Calculated properties

- ordered Mg0.5Cd0.5Se (space group P3m1): r²SCAN+rVV10 mean Bader charge (Mg) 1.65 e, mean Bader charge (Cd) 0.82 e, mean Bader charge (Se) -1.23 e
- YbCo3P2 (space group Pmmn): r2SCAN mean Bader charge (Yb) 1.45 e, mean Bader charge (Co) 0.03 e, mean Bader charge (P) -0.77 e